HfVNb2N4 (P2/m, No. 10) was studied in DFT-PBEsol, where its average distance from the V site to its 6 nearest neighbors equals 2.125 angstrom.
Within DFT (LDA), Ba2InSbSe5 (Cmc21, No. 36) (+3% biaxial strain in (001), no Poisson relaxation) is found to have an orientationally averaged effective hole mass (harmonic average) of 0.608 m0 and an avg. in-plane stress (+ = tension) of 2.652 GPa.